{"compound": "gaseous Co(N(CH3)2)(tmeda)Cl", "system": "tmeda: tetramethylethylenediamine", "method": "ωB97X-D3(BJ)", "μ [D]": 7.12}
{"compound": "amorphous indium zinc oxide with an atomic In:Zn ratio of 1:1", "system": "O atom (bonded to 3 In and 1 Zn; 2.37 Å from the defect) at an O vacancy with one H 4.6 Å away (charge -1; as H on metal; the missing O was bonded to 3 In and 1 Zn; the metals nearest to the vacant site are In at 1.7 Å, In at 2.3 Å, In at 2.5 Å, In at 2.5 Å and Zn at 3.5 Å)", "method": "r2SCAN meta-GGA", "remark": "such values missed their lab check; a learned potential made the glass; it may ionize in a larger cell; metals trap two of the electrons, and in HSE06 such forms are almost never as stable as charge +1", "¹⁷O quadrupolar coupling constant C_Q [MHz]": -2.63, "asymmetry parameter of the nuclear quadrupole interaction": 0.75}